Zr<sub>3</sub>S<sub>3</sub>Se<sub>2</sub>Te in P3m1, substitutional P impurity at the Se site (PSe) (site 2 of 2), P doping level: 25% by HISS → average DOS within approximately ±0.4 eV of the Fermi level 0.127 states/eV per atom